Computed values

InTi₂C MAX phase, +2.4% (101̄0) biaxial strain by DFT-PBEsol -> electron-phonon coupling constant λ 0.132, electrons' mean free path at 300 K 16.84 nm
RuSi (Pnma) by DFT-r2SCAN -> electron-phonon coupling constant λ 0.388, electrons' mean free path at 300 K 4.142 nm
orthorhombic Hf₂O (Pnnm, #58) by DFT-r2SCAN -> electron-phonon coupling constant λ 0.226, electrons' mean free path at 300 K 10.45 nm
YNi2B2 (C2/c) by DFT-PBEsol -> electron-phonon coupling constant λ 0.478, electrons' mean free path at 300 K 4.103 nm